First-principles data

compound; functional; work of separation W_sep [J m⁻²]; d_min (film–substrate) [Å]; interface dipole potential step ΔV [eV]
BaF₂ (111)/Li₂O (111); r2SCAN+rVV10; 0.339; 1.98; 0.0548